DFT results

Formula, Symmetry, System, Method, Remark, CO adsorption energy (RPA) [eV]
Al₄Rh₃, "R3̄m, No. 166", (0001) surface plane, "RPA, on RPBE's structures", -, -1.24
TiHfN, "Cmmm, No. 65", (100) surface plane, "RPA, on RPBE's structures", -, -2.05
Ga₃Zr, "I4/mmm, No. 139", "(112) surface plane, sites: 2", "RPA, on RPBE's structures", -, -1.02
wurtzite cadmium telluride, "P6₃mc, No. 186", "(112̄0) surface plane, sites: 1", the study of adsorption in the RPA (on RPBE's orbitals and r2SCAN+rVV10's structures), -, -0.14
Ga₂Pd₅Y, "I4/mmm, No. 139", (001) surface plane, "RPA, on RPBE's structures", -, -0.04
Sc2WRu3, Cmmm, (010) surface, "RPA, on RPBE's structures", -, -2.04
Pt₅Ir, "P3̄m1, No. 164", "(0001) surface plane, sites: 2", "RPA, on RPBE's structures", -, -1.34
AgCuCa₂, "Amm2, No. 38", (001) surface plane, "RPA, on RPBE's structures", relaxed again to a volume 9% larger than its try's, -0.47
OsV₃Ta₂, "P6₃/mmc, No. 194", "(0001) surface plane, sites: 2", "RPA, on RPBE's structures", -, -2.75
V2Ru3Be, P4/mmm, (001) surface, "RPA, on RPBE's structures", -, -1.57
Zr2CH, P3m1, (0001) surface, "RPA, on RPBE's structures", -, -2.73
YPaRh2, P21/m, (001) surface, "RPA, on RPBE's structures", -, -2.00